According to r²SCAN, Ti on an Al site at the Σ7 (321)[-111] symmetric tilt grain boundary of CsCl-structured NiAl (solute swapped for an Al atom 0.5 Å from the plane of the boundary, one per 0.92 nm² of boundary area) (remark: not checked against measurements) has an E_seg relative to a substitutional site in bulk NiAl (negative if bound) of -0.12 eV.